Ge3PPd4Sr2 [No. 115]
functional: DFT (r2SCAN)
average atomic basin volume of strontium from Bader analysis: 18.0 Å3
average atomic basin volume of palladium from Bader analysis: 20.8 Å3
average atomic basin volume of germanium from Bader analysis: 18.8 Å3
average atomic basin volume of phosphorus from Bader analysis: 19.5 Å3